First-principles data

We ran hybrid DFT (HSE06) on Ag3CuCo2Sn2 (R-3m) (remark: doubtful) and found that its spin polarization near EF is -24.73 % and its max. atomic spin moment ms is 1.863 Bohr magnetons. When the CoNi2(0001) surface (P-3m1, trigonal) (t_film = 12.0 Å) is calculated with WC, the mean density of states in a window of roughly ±0.2 eV centred on EF is 1.262 states/eV per atom, the spin polarization near EF is -74.65 % and the max. atomic spin moment ms is 1.696 Bohr magnetons. We ran hybrid DFT (HSE06) on the (001) surface of Sc2W2C3 (C2/m) (15.5 Å film) and found that its theoretical E_gap is 0.00 eV. We ran DFT (PBEsol) on silicon on the gallium site (Si_Ga) (site 2 of 2) in InGa2Al3Sb6 (Cm, monoclinic) (1 of 6 replaced) (remark: doubtful) and found that its energy of substitution is 1.03 eV. When a sheet of Re2SSe2Te (P-1) (1 layer) is calculated with DFT-LDA, the conduction band minimum below the vacuum level is 4.11 eV. When the (110) surface of Mg2SeTe (I-42d) (13.1 Å film) is calculated with hybrid DFT (HSE06), the theoretical E_gap is 3.38 eV. When a neutral vacancy on the nitrogen sublattice (V_N) (site 2 of 2) in Al6N5P (P31m, trigonal) (36-atom simulation cell) is calculated with TASK, the theoretical largest spacing between adjacent energy levels near the Fermi level is 2.179 eV and the theoretical HOMO-LUMO gap is 0.687 eV. We ran hybrid DFT (HSE06) on the CdGaAsS(11-20) surface (R3m, rhombohedral) (t_film = 4.0 Å) and found that its IP is 6.18 eV. When Cu8SnGe (P422, tetragonal) is calculated with PET-OMAD-S (machine-learned potential) (remark: doubtful: the cell and its end members may not have kept one structure), the enthalpy of mixing ΔH_mix from the P4/nbm end members Cu4Ge and Cu4Sn is 12.52 meV/atom. We ran DFT (r2SCAN) on the (001) surface of Pd5Te2 (C2/m) (11.8 Å film) (remark: doubtful: a label or description may not fit the structure that was computed) and found that its E_surf is 0.72 J m⁻². When Al substituting for Ga in TiNbGaC (P63mc) (25% Al) is calculated with DFT-LDA, the mean density of states in a window of roughly ±0.4 eV centred on EF is 0.332 states/eV per atom. We ran DFT (PBEsol) on Ba3MoWO9 (R3c, rhombohedral) and found that its conduction-band effective mass is 3.28 m0.